First-principles data

At the r2SCAN meta-GGA level, Ni-site Mg at the [11̄0] symmetric tilt Σ3 (111) grain boundary in CsCl-type NiAl (solute coverage of one atom per 0.57 nm²) (remark: not checked against measurements) shows a segregation energy at the most stable site, relative to a substitutional site in bulk NiAl (negative = favorable segregation) of -0.32 eV.
According to r2SCAN meta-GGA, Ru in place of Ni at the NiAl(110) / TaN(0001) (WC-type, Ta-terminated) coincidence interface (most open Ni site, solute density 1/1.51 nm⁻², coincidence cell 13:20, twist 16.1°, ε(TaN) = 1.5%, -0.6%) (remark: not checked against measurements; an idealized interface, with no sites tried inside the TaN) has an energy change on moving the solute from a substitutional site in bulk NiAl to the segregation site of -0.18 eV.
At the r2SCAN meta-GGA level, Ti substituting for Ni at the coincidence interface of NiAl(110) with Si-terminated 3C-SiC(111) (solute on the most compressed Ni site, one per 1.16 nm², 10:14 cell match, 10.9° rotation, SiC strain 1.4% and -0.6%) (remark: not checked against measurements; an idealized interface, with no sites tried inside the SiC) shows an energy change on moving the solute from a substitutional site in bulk NiAl to the segregation site of 0.01 eV.